PET-OMat-S (machine-learned potential) run on FeNb₈S₉ [P1], intermediate defect pair finished: pair association energy (negative favors association) = -0.088 eV
DFT-PBEsol run on W₃Mg₆O₁₄N [Cm], dopants on nearby sites (remark: doubtful: two programs disagree under PBEsol) finished: pair association energy (negative favors association) = -2.696 eV
hybrid DFT (HSE06) run on Y21Se12Cl2 [P-3], far pair (remark: doubtful: it includes the strain energy of another functional's geometry) finished: pair association energy (negative favors association) = 0.023 eV
AM05 run on Sn₁₆Ga₂Ag₉ [Cm], dopants on nearby sites (remark: doubtful: it includes the strain energy of another functional's geometry) finished: pair association energy (negative favors association) = -0.142 eV
DFT (r2SCAN) run on Sn₂Pb₅TlS₄Se₄ [P1], dopants on nearby sites finished: pair association energy (negative favors association) = -0.171 eV
vdW-DF-cx run on In₃Si₃PTe₈ [C2/m], dopants on mutually distant sites (remark: doubtful: it includes the strain energy of another functional's geometry) finished: pair association energy (negative favors association) = -0.086 eV
OFR2 run on InSn5O3F3Br3 [P1], close pair (remark: doubtful: it includes the strain energy of another functional's geometry) finished: pair association energy (negative favors association) = -0.469 eV
DFT (r2SCAN) run on Nb2Si25C27 [R3m], far pair finished: pair association energy (negative favors association) = -0.150 eV
hybrid DFT (HSE06) run on Hf9BiSi5 [Amm2], middle pair (remark: doubtful: it includes the strain energy of another functional's geometry) finished: pair association energy (negative favors association) = -0.253 eV
SCAN+rVV10 run on Al₁₀Ag₅Cd [Cm], dopants on mutually distant sites (remark: doubtful: it includes the strain energy of another functional's geometry) finished: pair association energy (negative favors association) = -0.200 eV
BEEF-vdW run on Mg5Pt20Zn13Sn2 [C2/m], middle pair (remark: doubtful: it includes the strain energy of another functional's geometry) finished: pair association energy (negative favors association) = 0.004 eV
DFT (r2SCAN) run on Al₁₉MgMo₄ [P1], intermediate defect pair (remark: doubtful: the reference from which the result counts may be unsound) finished: pair association energy (negative favors association) = 0.200 eV